Calculated properties

According to r2SCAN meta-GGA, the (30-31) surface of WC-type CrC (P-6m2) (no spin) has a γ_surf of 3.32 J m-2.
At the GGA-PBEsol level, a (21-31)-oriented surface of Ba-Pd-Cu compound BaPd3Cu2 (P6/mmm) shows a γ_surf of 1.37 J m-2.